DFT results

formula & theory & calculated band-gap energy [eV] \\
\hline
CsCl-type ThBi & DFT-r2SCAN & 0.00 \\